DFT results

According to r2SCAN meta-GGA, the (110) facet of LBO (LBO) (Pna21) (remark: with the H2O split) has an Ead of H2O on a metal(loid) cation of -1.68 eV and an adsorption energy difference (H2O minus NH3) at a metal or metalloid cation site of -0.10 eV.
According to r²SCAN+rVV10, VIn20Au3Se32 (Cm) has a theoretical density of 5.72 g/cc, an energy relative to competing phases of 53 meV atom⁻¹, a cohesive energy per atom of 3.38 eV per atom and a total density of states (TDOS) at EF of 0.09 per eV per atom.
According to r2SCAN meta-GGA, diyttrium triselenide (Y2Se3) (Fddd) has a B0 of 44 GPa.
According to r2SCAN meta-GGA, the NiCo4Zr5(203) surface (P4/mmm) has a surface energy of 2.31 J/m2.
At the HSE06 hybrid DFT level, WHf15O32 (P1) shows a theoretical energy gap of 2.70 eV.
According to r²SCAN+rVV10, rock-salt tantalum(IV) carbide has a net spin moment of 0.00 Bohr magnetons per atom.
According to r2SCAN meta-GGA, Ti7Ta8CoC16 (P-1) has a net spin moment of 0.00 Bohr magnetons per atom.
At the r2SCAN meta-GGA level, Al5Cu2Hf (I4/mmm) shows a charge-current spin polarization Pj (majority spin positive) of 0.00 %, an ωp,min over all directions of 3.91 eV, a maximum plasma frequency over all directions of 6.09 eV, a ρλ figure of merit of 14.6 10⁻¹⁶ Ω m², a ρ0λ along the optimal transport axis of 12.2 10⁻¹⁶ Ω m² and a resistivity–mean free path product along the least favorable axis of 23.8 10⁻¹⁶ Ω m².
At the r2SCAN meta-GGA level, the Sn6NiBa2(21-30) surface (P-3m1) (spin-restricted) shows a surface energy of 0.42 J/m2.
At the r²SCAN+rVV10 level, CsNi2As2 (C2/m) shows an average volume per atom of 22.6 Å^3/atom.
According to TASK, double perovskite TaScCa2O6 has a theoretical offset of the lowest direct gap above the band gap from the TASK meta-GGA of 0.00 eV.
According to r²SCAN+U, the V_Mn⁰ defect in Mn3OF5 (C2/m) has a vacancy-induced Δμ_tot of 4.99 μ_B.